Calculated properties

Formula & Case & Functional & Remark & Result \\
\hline
α-cristobalite SiO2(101) with 4.9 single silanols per nm² & reaction O-GaMe2* + O → O-GaMe(CH2)* + OH (hydrogen abstraction by a radical; following O-H* + GaMe3 → O-GaMe2* + CH4; the grafted Ga is bonded to one O and one OH of the surface), 1.63 nm² cell & HSE06-D3(BJ)//r²SCAN+rVV10 & - & calculated pre-reaction bandgap of the thin slab with surface states included 6.05 eV; top of the slab's occupied states referenced to vacuum before the step -7.37 eV; lowest unoccupied energy level of the starting slab with respect to vacuum -1.32 eV; calculated thin-slab band gap including surface states at the transition state 2.87 eV; calculated HOMO–LUMO gap of the thin slab after reaction (including surface states, any gaseous by-product removed) 3.79 eV; slab HOMO energy vs. vacuum after reaction (any gas-phase product removed) -7.01 eV \\
dimerized Si(100)-(2×1) with one terminal Si-F bond per dimer atom & etch step (*Si)CF3 → *SiF + CF2(g) (CF2 leaving; once the site has reacted with 2 F2; C in place of the reacting Si atom), 1.18 nm² supercell & HSE06-D3(BJ)//r²SCAN+rVV10 & its k-points omit Γ, so the gap may be too wide & calculated pre-reaction bandgap of the thin slab with surface states 2.06 eV; highest occupied orbital energy of the initial slab on the absolute vacuum scale -7.23 eV; pre-reaction lowest unoccupied energy level of the slab with respect to vacuum -5.17 eV \\